Cd substituting for Ca in CaAl4 (I4/mmm) (1 in 9) was studied in PET-OMat-S (machine-learned potential), where its substitutional energy equals 1.96 eV. a RhPt2Ga2(0001) slab (P-3m1) (10.4-Å-thick slab) was studied in HSE12 (remark: doubtful), where its DOS near E_F (about ±0.2 eV) equals 0.255 states/eV per atom. Hf4NiPtSi6 (Fmm2) was studied in PET-OMat-S (machine-learned potential), where its atomic volume equals 16.2 Å³/atom. Within r2SCAN+SOC, a neutral iridium-site vacancy in HfZrMoIr (F-43m) (32-atom supercell) is found to have a DOS near E_F (about ±0.4 eV) of 0.852 states/eV per atom. The (110) surface of K2MnH6 (Fm-3m) (11.4 Å film) was studied in DFT (r2SCAN), where its surface formation energy equals 0.23 J/m2. a TiV2WN2(100) slab (Imm2) (5.9-Å-thick slab) was studied in DFT (r2SCAN), where its WF equals 3.90 eV. A neutral silver-on-scandium antisite defect (next to 7 Ag, 1 Ir and 6 Sc) in Sc6IrAg5 (Immm) (24-atom supercell) was studied in DFT (r2SCAN), where its DOS near E_F (about ±0.4 eV) equals 0.674 states/eV per atom. Pt3NiAl5 (P3m1) was studied in DFT (r2SCAN), where its atomic volume equals 16.7 Å³/atom. HfCuZn (P-6m2) was studied in DFT (PBEsol), where its atomic volume equals 15.3 Å³/atom. Ba4MgZnBi4 (I222) was studied in DFT (PBEsol), where its formation enthalpy equals -0.81 eV per atom. La3NTeSe (P21/m) was studied in r2SCAN+SOC, where its DOS near E_F (about ±0.4 eV) equals 0.456 states/eV per atom. A neutral indium-site vacancy (next to 3 N) in In5N2PAs2 (Imm2) (30-atom supercell) was studied in DFT (r2SCAN) (remark: doubtful: the result may have an error that comes from the set-up or the analysis), where its average outward relaxation of the first-neighbor shell around the defect equals 0.436 angstrom. AgCu5Zn4 (P4/mmm) was studied in HSE12s, where its calculated E_gap equals 0.00 eV. a Cs2AgAuTe2(11-20) slab (P-6m2) (7.1-Å-thick slab) was studied in DFT-LDA, where its electron affinity (EA) equals 2.48 eV. a Ti2Cu3Al(10-10) slab (P63/mmc) (12.8-Å-thick slab) was studied in DFT (PBEsol), where its calculated E_gap equals 0.00 eV. a ScPtAgIn(110) slab (F-43m) (4.7-Å-thick slab) was studied in DFT (r2SCAN), where its DOS near E_F (about ±0.2 eV) equals 0.667 states/eV per atom. an Ag3Cu(101) slab (P4/nmm) (8.4-Å-thick slab) was studied in DFT (r2SCAN), where its WF equals 4.27 eV. Within r2SCAN+D4, a Li2BrI(110) slab (I-42d) (6.4-Å-thick slab) is found to have an ionization energy of 6.84 eV. Within GW (G0W0@PBEsol), AgAl3In2Se8 (P-4) is found to have a calculated E_gap of 1.53 eV. Within DFT (r2SCAN), a free-standing 2D crystal of ZrTaSn2Se8 (P2/m) (2-layer-thick film) (remark: doubtful: the cells may differ in a second way, such as a distortion that only some of them made, so their differences needn't come from the stated change) is found to have a WF of 5.57 eV. Within DFT (PBEsol), a ScCoH3(100) slab (Cmcm) (6.9-Å-thick slab) is found to have a calculated lowest direct band-gap energy E_dir of 0.330 eV. Within TASK, In4Al3P6Sb (P1) is found to have a calculated largest eigenvalue gap in the neighborhood of the Fermi level of 2.076 eV and a calculated HOMO-LUMO energy gap ΔE_HL of 2.076 eV. Within DFT (PBEsol), CaYO4 (Cm) (remark: doubtful: the average over energy may be far from the value at the Fermi level itself, and can even change the other way) is found to have a DOS near E_F (about ±0.4 eV) of 0.836 states/eV per atom. Within DFT-LDA, a neutral Ga interstitial in La3GaO (P4/mmm) (25-atom cell, from the pure elements) (remark: doubtful: it includes the strain energy of another functional's geometry) is found to have a formation enthalpy of 0.16 eV. Within GAM, WMo3P6As2 (Cm) is found to have a formation enthalpy of -0.12 eV per atom. Within DFT (r2SCAN), MgAu6In (P-6m2) (remark: doubtful) is found to have a DOS near E_F (about ±0.4 eV) of 0.319 states/eV per atom. Within PBE0, a neutral phosphorus-on-arsenic antisite defect in AlB2PAs2 (Imm2) (30-atom supercell) is found to have a calculated largest eigenvalue gap in the neighborhood of the Fermi level of 2.016 eV and a calculated HOMO-LUMO energy gap ΔE_HL of 2.016 eV. Hf substituting for Mg in MgLa2GeO6 (R-3) (1 in 4) was studied in MACE-MPA-0 (machine-learned potential), where its substitutional energy equals 0.04 eV. Pt4S4Se3Te (P3m1) was studied in mTASK, where its DOS near E_F (about ±0.4 eV) equals 0.131 states/eV per atom. Within HSE12s, an Ag3Cu7(110) slab (P4/mmm) (8.0-Å-thick slab) (remark: doubtful: it includes the strain energy of another functional's geometry) is found to have a surface formation energy of 1.03 J/m2. Within r2SCAN+SOC, a neutral indium-on-gold antisite defect (5-fold site) in Ca2Au3InAl4 (P-4m2) (30-atom host supercell, chemical potentials taken from the elemental phases) (remark: doubtful: it includes the strain energy of another functional's geometry) is found to have a formation enthalpy of 1.47 eV. Calcium substituting for tantalum in Ta4N5 (I4/m) (with 6.25% calcium) was studied in DFT (PBEsol), where its DOS near E_F (about ±0.4 eV) equals 0.220 states/eV per atom.